formula & space group & case & functional & result \\
\hline
Cs₂ReF₆ (cesium hexafluororhenate(IV)) & No. 164 & - & DFT-HSE06 & calculated minimum vertical gap between the valence and conduction bands 4.18 eV \\
hafnium niobium oxide (HfNbO₄) & No. 109 & - & DFT-PBEsol & enthalpy of formation -2.99 eV/atom \\
palladium carbide (Pd₂C) & No. 59 & - & DFT-r2SCAN & enthalpy of formation 0.08 eV/atom \\
Sc-Cr-Co compound Sc₂CrCo₃ & No. 194 & (11-22) slab & r2SCAN+rVV10 & electron work function 3.99 eV \\